Task: estimate the r²SCAN result for a Zn atom (bonded to 4 O; 3.29 Å from the defect) at interstitial H (charge -1; as H on metal; nearest metals In at 1.8 Å, Zn at 2.1 Å, In at 2.8 Å, Ga at 3.1 Å and Zn at 3.3 Å) in amorphous InGaZnO4 (cooled at 270 K/ps) (remark: such values missed their lab check; a learned potential made the glass; usually not the lowest form at this charge; includes a lasting rearrangement of the glass).
Answer: ⁶⁷Zn quadrupole coupling constant (C_Q) 24.9 MHz and EFG tensor asymmetry 0.89